When a C-for-Si substitution in Ge5Si (space group R32, No. 155) (1/8 substitution) is calculated with GFN1-xTB (tight binding), the calculated energy gap between occupied and unoccupied states is 0.000 eV. We ran GGA-PBEsol on Zn substituting for Al in TaIrCoAl (space group R3m) (1 in 8) (remark: doubtful: the moment doesn't fit the electron count, so bands are partly filled on this k-mesh) and found that its calculated energy gap between occupied and unoccupied states is 0.000 eV. We ran DFT-LDA on BiSb2Te3 (space group P-3m1, No. 164) and found that its calculated energy gap between occupied and unoccupied states is 0.031 eV. We ran r2SCAN+D3(BJ)-ATM on a Cd-for-In substitution (site 1 of 7) in In7P4As3 (space group R3m, No. 160) (1/21 substitution) and found that its calculated energy gap between occupied and unoccupied states is 0.000 eV. When a neutral Si-on-Pd antisite in HfPdSi (space group Pnma) (24-atom cell) is calculated with HSE06 hybrid DFT, the calculated energy gap between occupied and unoccupied states is 0.000 eV. We ran HSE06 hybrid DFT on a neutral Se-on-Ge antisite (site 2 of 3) in Ge3Sb2Se2Te4 (space group Cm, No. 8) (periodic cell with 33 atoms) and found that its calculated energy gap between occupied and unoccupied states is 0.000 eV. We ran r2SCAN50 on a Pb-for-As substitution (site 1 of 2) in Rb2As2SSe3 (space group P1, No. 1) (1/8 substitution) and found that its calculated energy gap between occupied and unoccupied states is 3.469 eV, its net spin magnetisation per cell is 1 μB and its largest local spin magnetic moment μ_spin is 0.205 μB. We ran GFN1-xTB (tight binding) on substitutional Ru (site 2 of 2) in 4H-germanium (space group P6_3/mmc, No. 194) (1/32 substitution) and found that its calculated energy gap between occupied and unoccupied states is 0.000 eV. When Be substituting for Si in hexagonal WSi2 (space group P6222) (1 in 18) is calculated with GGA-PBEsol, the calculated energy gap between occupied and unoccupied states is 0.000 eV. We ran HSE06 hybrid DFT on an Al-for-Cd substitution (next to 1 S and 3 Te) in CdZn3S3Te (space group P3m1, No. 156) (1/6 substitution) and found that its calculated energy gap between occupied and unoccupied states is 0.000 eV. We ran HSE06+D3(BJ) on C substituting for N (site 2 of 8) in Ga3AlB4N8 (space group Pm) (6.25% C) (remark: doubtful: the cell isn't fully relaxed) and found that its calculated energy gap between occupied and unoccupied states is 0.000 eV, its net spin magnetisation per cell is 0.333 μB and its largest local spin magnetic moment μ_spin is 0.132 μB. When a C-for-N substitution (site 5 of 6) in GaAl5N6 (gallium aluminum nitride) (space group P3m1, No. 156) (with 16.7% carbon) is calculated with HSE06 hybrid DFT, the calculated energy gap between occupied and unoccupied states is 0.000 eV. When a Ni-for-Cu substitution in chalcopyrite copper indium diselenide (space group I-42d, No. 122) (1/8 substitution) is calculated with GGA-PBEsol (remark: doubtful: the moment doesn't fit the electron count, so bands are partly filled on this k-mesh), the calculated energy gap between occupied and unoccupied states is 0.000 eV. We ran GW (G₀W₀@r2SCAN) on Se substituting for F (3-fold site) in KH4F5 (space group I41/a) (1 in 20) and found that its calculated energy gap between occupied and unoccupied states is 5.227 eV. We ran GGA-PBEsol on a Si-for-Al substitution (site 6 of 6) in Al6As5Sb (space group P3m1, No. 156) (1/24 substitution) and found that its calculated energy gap between occupied and unoccupied states is 0.000 eV. We ran r2SCANh on Ba3NiO4 (space group R-3c) and found that its calculated energy gap between occupied and unoccupied states is 2.706 eV and its largest local spin magnetic moment μ_spin is 1.494 μB. When a neutral Si-site vacancy (next to 1 C) in Sn2Si2CGe3 (space group Cmm2, No. 35) (periodic cell with 32 atoms) is calculated with HSE06 hybrid DFT, the calculated energy gap between occupied and unoccupied states is 0.000 eV. When a Cu-for-Cd substitution in Cd2GeAs4 (space group Pnma, No. 62) (1/8 substitution) is calculated with GGA-PBEsol, the calculated energy gap between occupied and unoccupied states is 0.000 eV. When a neutral interstitial F atom in Si7CGe6 (space group R3, No. 146) (periodic cell with 28 atoms) is calculated with SCAN, the calculated energy gap between occupied and unoccupied states is 0.000 eV. When a neutral P-site vacancy (site 1 of 3) in Al6P3AsSb2 (space group Pm, No. 6) (periodic cell with 24 atoms) is calculated with GGA-PBEsol, the calculated energy gap between occupied and unoccupied states is 0.000 eV. When In7HgP4As4 (space group P1) (close pair) is calculated with GGA-PBEsol, the calculated energy gap between occupied and unoccupied states is 0.000 eV. We ran HSE06 hybrid DFT on a neutral In-site vacancy (site 1 of 8) in ordered InP0.875Sb0.125 (space group R3m, No. 160) (periodic cell with 48 atoms) and found that its calculated energy gap between occupied and unoccupied states is 0.000 eV and its largest local spin magnetic moment μ_spin is 0.505 μB. We ran HSE03 on a neutral P self-interstitial in ZnP2O4H4 (space group Pmma, No. 51) (periodic cell with 44 atoms) and found that its calculated energy gap between occupied and unoccupied states is 2.265 eV, its net spin magnetisation per cell is 1 μB and its largest local spin magnetic moment μ_spin is 0.129 μB. When Cl substituting for Se in Ag2HgSnS2Se2 (space group C2) (1 in 8) is calculated with r2SCAN+rVV10, the calculated energy gap between occupied and unoccupied states is 0.000 eV.